crystal	space group	system	method	calculated energy gap [eV]
LiTi2	I4/mmm	lattice fixed to that of Ti2Ag	r2SCAN+SOC	0.00